DFT results

With PET-MAD-S 1.6 (machine-learned potential), we obtain for ordered W₀.₅Mo₀.₅O₃ (P4/nmm) ((110) plane strained biaxially by +0.5%) a volume per atom of 14 A^3/atom.